Simulation summary

When an O2_i molecule in a-In-Ga-Zn-O at an In:Ga:Zn atomic ratio of 5:1:3 (adjacent to a void, where the charge 0 state is a triplet O2 molecule with no metal bound to either O, Fermi energy at the conduction band edge, relative to gaseous O2) is calculated with HSE06 (relaxed in HSE06) (remark: a learned potential made the glass; not checked against measurements, and a related check on crystals missed; without dispersion; one site in one model; includes a lasting rearrangement of the glass), the formation energy (charge -2) is 0.45 eV.

When a wurtzite-structured Al0.67Sc0.33N(0001) thin film with ruthenium (0001) top and bottom electrodes shorted together (hcp ruthenium contacts strained to fit a film 6 cation layers thick, ordered alloy with the less common cation in zigzag chains, sharp interfaces, single polarization domain) is calculated with TASK on r²SCAN+rVV10 geometries (remark: the same calculation in r2SCAN+rVV10 missed its lab check; the film is so thin that its interfaces distort its middle; includes any change in the interface's bonding), the change in the electron barrier on polarization switching (pointing away from the electrode minus toward it) is -0.52 eV.

We ran transition-state theory on optB88-vdW//r²SCAN+rVV10 on the reaction Hf(NMe2)4 → C8H23HfN4* + H* (by C-H scission; Hf(NMe2)4 = tetrakis(dimethylamido)hafnium) at a full inhibitor layer of butanoic acid (bound by nPrCOOH → C4H7O2* + ½ H2; 6.3 per nm²), less one molecule per cell, on clean Ru(0001) surface (1.57 nm² supercell, gas pressure 10 Pa) (remark: not checked against measurements; with estimated vibrations) and found that its Arrhenius activation energy of the reaction from the adsorbed state (250 °C) is 2.17 eV, its log10 of the rate constant of the reaction from the adsorbed state in s⁻¹ (250 °C) is -12.3 and its log10 of the reaction probability per collision (250 °C) is -25.0.

When an O atom (neighbours Zn at 1.83 Å (which has 3 O), Ga at 1.85 Å (4 O), Zn at 1.95 Å (5 O); 3.5 Å from the defect) at an O vacancy holding one H (charge +1; as H on metal; the missing O was bonded to 1 Ga and 2 Zn; nearest metals Ga at 1.8 Å, Zn at 2.0 Å, Zn at 2.5 Å, Zn at 3.5 Å and Zn at 3.7 Å) in amorphous 1:1:2 indium-gallium-zinc oxide is calculated with r²SCAN (remark: not checked against measurements; a learned potential made the glass; without the cell's charged background, about 0.2 eV higher per unit of positive charge; with the core hole its sign may differ), the initial-state O 1s binding-energy shift (relative to its element's mean in the defect-free film) is -0.17 eV and the initial-state O 1s binding-energy shift (relative to the same atom without the defect) is 0.42 eV.

We ran r²SCAN+rVV10 on wurtzite ZnO containing 41.7 at.% beryllium relative to total cations (σ = 0, single SQS configuration, Zn28Be20O48) (remark: not checked against measurements) and found that its electromechanical coupling kt² is 3.1 %.

We ran rev-vdW-DF2 on CH3NC(CH3)NC adsorbed on Rh(111) and found that its shortest bond from adsorbate C to surface Rh is 2.01 Å, its shortest bond from adsorbate N to surface Rh is 2.06 Å, its longest C-N bond length within the adsorbate is 1.46 Å and its C-C bond length within the adsorbate is 1.51 Å.

We ran HSE06-D3(BJ) on r²SCAN+rVV10 geometries on a parallel bilayer of InSe in AbbA BccB stacking (under a vertical pressure of 1 GPa, sites lettered from the bottom, anions in capitals) (remark: not checked against measurements) and found that its electrostatic potential step (vacuum above minus below) is -1.4 mV.

When the gas-phase ion-pair formation e⁻ + RuCpEt → RuCp⁺ + C2H5⁻ + e⁻ is calculated with r²SCAN-D4//ωB97X-D3(BJ) (remark: not checked against measurements), the thermochemical threshold energy at 0 K is 9.25 eV.

When a-Al2O3/a-InGa3Zn2O8 interface with a nearby oxygen vacancy (0.8 Å into the amorphous InGa3Zn2O8 from interface 2, total charge +2, reaction: H in the O vacancy + H on a nearby anion → the vacancy + H2) is calculated with HISS (remark: one path at one site in one model; the reactants have a lower arrangement; not checked against measurements), the forward barrier is 0.67 eV and the reaction energy (final less initial state) is -0.62 eV.

When Al replacing N in TiN (titanium nitride) (Fm-3m) (rich limits from the elemental reference phases or the onset of spontaneous vacancy formation, neglecting secondary compound phases) is calculated with r²SCAN (remark: not checked against measurements), the solution energy (Ti-rich, Al from bulk Al) is 6.28 eV and the solution energy (N-rich, Al from bulk Al) is 8.49 eV.

When polar o-HfO2 with 12.5% of the cations replaced by Fe and 3.12% of the O sites left vacant as compensation (σ = 0, single SQS configuration, Hf28Fe4O62) is calculated with r²SCAN+rVV10, the density is 9.787 g/cm³ and the effective polar phonon frequency is 291 cm-1.

When the removal of one surface atom as GeCl2(g) on HCl/Ge(100) at a coverage of 3.1 HCl per nm², starting from the clean p(2×2) buckled-dimer surface (1.28 nm^2 surface supercell) is calculated with HSE06//r²SCAN+rVV10 (remark: not checked against measurements; an upper bound), the removal energy (at the easiest site found, with any ligands taken from the surface) is 4.07 eV.

When an O atom (bonded to 5 In; 3.56 Å from the defect) at interstitial H (charge +1; as a hydroxyl; nearest metals Zn at 2.3 Å, In at 2.6 Å, In at 2.6 Å, Zn at 2.6 Å and In at 2.9 Å) in amorphous indium zinc oxide with an atomic In:Zn ratio of 2:1 is calculated with LAK on r²SCAN geometries (remark: such values missed their lab check; a learned potential made the glass), the quadrupole coupling C_Q of ¹⁷O is 2.95 MHz.

We ran HSE06+rVV10 on r²SCAN+rVV10 geometries on isolated Au atom on a suspended pristine 1T-HfSe2 monolayer (remark: not checked against measurements) and found that its barrier to pass through the sheet from where it lands is 1.70 eV and its barrier to pass through the sheet from its deepest site is 1.73 eV.

We ran LDA on r²SCAN+rVV10 geometries on a freestanding (100)-oriented ZrO2 thin film 6 cation layers thick, cut from the ferroelectric orthorhombic Pca2_1 phase (bare slab, in-plane cell relaxed, areas taken before relaxation, polar axis [001]) (remark: not checked against measurements) and found that its energy of the crystal that it was cut from relative to the bulk monoclinic (P21/c) phase is 40.1 meV per cation.

When the gas-phase reaction As(SiH3)3 → As(SiH3)2 + SiH3 is calculated with a collision-limit estimate on r²SCAN-D4//PBE0-D3(BJ) (remark: not checked against measurements), the log10 of an upper bound on the high-pressure rate constant in s⁻¹ (200 °C) is -10.5, the log10 of an upper bound on the high-pressure rate constant in s⁻¹ (300 °C) is -5.4 and the log10 of an upper bound on the high-pressure rate constant in s⁻¹ (400 °C) is -1.9.

When the gas-phase dissociative ionization e⁻ + RhMeF2 → RhF2 + CH3⁺ + 2 e⁻ is calculated with PBE0-D3(BJ)//ωB97X-D3(BJ) (remark: not checked against measurements), the thermochemical threshold energy at 0 K is 11.82 eV.

We ran CCSD(T)//PBE0-D3(BJ) on the gas-phase reaction InCl2(NEt2) → InHCl2 + EtN=CHMe (remark: not checked against measurements) and found that its activation enthalpy at 298 K (one step) is 143.3 kJ/mol.

We ran HSE on Ga replacing Al in alpha-alumina (charge -1, spin 1/2, about C3 symmetry, nucleus: O with 3 Al at 1.80 to 1.91 Å and 1 Ga at 2.00 Å, 2.0 Å from the atom with the most spin, mean of 3 alike) (remark: this charge is never the stable one) and found that its isotropic ¹⁷O hyperfine coupling a is -167 MHz, its axial ¹⁷O hyperfine coupling b (A∥ = a + 2b) is -16.2 MHz, its quadrupole coupling eQVzz/h of ¹⁷O is 1.96 MHz, its field-gradient asymmetry η is 0.74, its net spin on the atom (in its Voronoi cell) is 0.108 electrons and its net s spin on the atom (in its PAW sphere) is 0.018 electrons.

When H-substituted InGaZnO4 (R3m, 6.25% of the O sublattice, 3.1×10²¹ cm⁻³) (crystal with Ga and Zn in separate layers, periodic array of neutral dopants, site beside 1 Ga and 3 Zn, at the undoped r2SCAN lattice, no spin-orbit coupling) is calculated with r²SCAN (remark: the same calculation in HSE06 missed its lab check), the optical effective mass of the electrons is 0.835 m_e and the unscreened plasma energy is 2.25 eV.

We ran ωB97M-V//ωB97X-D3(BJ) on the gas-phase ion-pair formation e⁻ + ZnMe(NHtBu) → ZnMe⁻ + NHtBu⁺ (rearranged) + e⁻ (remark: not checked against measurements) and found that its thermochemical threshold energy at 0 K is 7.48 eV.

We ran GGA-PBEsol on a single Rh atom adsorbed at an A-type, square-microfaceted step of Cu(111) (remark: the same calculation in r2SCAN+rVV10 missed its lab check on metal adatoms; the adatom is metastable, as it's lower once it enters or rearranges the surface) and found that its adsorption energy at the step's foot, from the free atom (negative if bound) is -5.500 eV.

We ran r²SCAN on polar o-Hf0.5Zr0.5O2 with 6.25% of the cations replaced by Ga and 1.56% of the O sites left vacant as compensation (Hf15Zr15Ga2O63 SQS (one configuration), (001) film strained biaxially by 0%, collective polarization reversal, anions crossing the cation planes, Pbcm-mediated) (remark: the same calculation in r2SCAN+rVV10 missed its lab check; real films switch at far lower fields) and found that its intrinsic coercive field from the path's steepest slope (forward) is 17.4 MV/cm and its intrinsic coercive field from the path's steepest slope (backward) is 15.4 MV/cm.

We ran HISS on Ir in an interstitial position in α-quartz silica (P3221) (spin magnetic moments of 0 and 1 μB in charge states +3 and +2, respectively, metastable in charge state +2) (remark: an unsure charge correction; this method missed its lab check) and found that its transition level above valence band (+3/+2) is 0.91 eV and its transition level below conduction band (+3/+2) is 8.06 eV.

We ran DD-PBE0 on HSE06 geometries on Mn on Ga's site in InGaZnO4 (P2/m) (Ga and Zn ordered in rows, charge +2, spin 1, about Cs symmetry, nucleus: In with 6 O at 2.13 to 2.28 Å, 3.61 Å from the atom with the most spin, mean of 2 alike) and found that its net spin on the atom (in its Voronoi cell) is 0.002 electrons.

We ran B2GP-PLYP-D3(BJ)//ωB97X-D3(BJ) on the gas-phase dissociative ionization e⁻ + Hf(NMe2)2(OEt) → Hf(NMe2)(OEt) + NMe2⁺ + 2 e⁻ (remark: not checked against measurements; a ground state's spin is unsure; the ion is taken intact, though it has a lower isomer) and found that its thermochemical threshold energy at 0 K is 12.56 eV.

We ran ωB97M-V//ωB97X-D3(BJ) on the dissociation of gas-phase HfCl3Br⁺ into HfCl3⁺ and Br (remark: not checked against measurements) and found that its dissociation energy at 0 K is 1.35 eV.

When the etch step *ReF3 + *F → ReF4(g) (the Re is an adatom, and takes F from the terrace) on Re(0001) with 3.8 F/nm² on the terrace (1.05 nm^2 surface supercell) is calculated with r²SCAN+rVV10 (remark: not checked against measurements; a structure isn't fully relaxed; the path was followed in a higher electronic state), the activation barrier (from an intermediate) is 0.81 eV and the reverse barrier (from the adsorbed products) is 0.49 eV.

When a surface Hf atom (bonded to 6 O, and to O of the adsorbate; 1.6 Å below the adsorbate-free surface's top heavy atom) beside intact adsorbed SiMe3(OMe) on hydroxylated monoclinic HfO2(-111), with 2.3 terminal OH and 2.3 bridging OH per nm² (coverage 0.76 per nm²) is calculated with r²SCAN ΔSCF on r²SCAN+rVV10 geometries (remark: its lab check passed, but had no case like this; at best metastable, as a reacted form is lower; less sure for a transition metal in a compound), the core-level Hf 4f7/2 binding-energy shift (relative to the substrate's own line) is 0.28 eV, the initial-state part of the Hf 4f7/2 shift (relative to the substrate's own line) is 0.19 eV and the final-state (screening) part of the Hf 4f7/2 shift (relative to the substrate's own line) is 0.09 eV.

When Co replacing Si in 4H-silicon carbide (P63mc) (polytype 4H, h site of the Si sublattice, defect charge +1) is calculated with GGA-PBEsol (remark: from a small supercell, whose images affect the defect strongly), the distance from Co to C (the 4 nearest C) is 1.87 Å and the stretching force constant between Co and C (the 4 nearest C) is 9.0 eV/Å².

When the isolated neutral Fe–Ir diatomic system (most stable electronic state found) is calculated with scalar-relativistic r²SCAN, the energy of the next electron configuration found above the lowest (0.3 Å apart) is 0.56 eV, the energy of the next electron configuration found above the lowest (0.35 Å apart) is 0.50 eV, the energy of the next electron configuration found above the lowest (0.4 Å apart) is 0.31 eV, the energy of the next electron configuration found above the lowest (0.45 Å apart) is 0.63 eV, the energy of the next electron configuration found above the lowest (0.5 Å apart) is 0.85 eV and the energy of the next electron configuration found above the lowest (0.6 Å apart) is 0.64 eV.

When a Zn atom (bonded to 4 O and 1 H; to 4 O without the defect; 1.74 Å from the defect) at an O vacancy holding one H (charge -1; as H on metal; the missing O was bonded to 1 In and 3 Zn; nearest metals Zn at 1.8 Å, Zn at 2.1 Å, In at 2.2 Å, Zn at 2.4 Å and Zn at 3.3 Å) in amorphous indium zinc oxide with an atomic In:Zn ratio of 1:1 is calculated with HSE06 on r²SCAN geometries (remark: such values missed their lab check; a learned potential made the glass; it may ionize in a larger cell; metals trap two of the electrons, and in HSE06 such forms are almost never as stable as charge +1), the quadrupole coupling C_Q of ⁶⁷Zn is 15.4 MHz.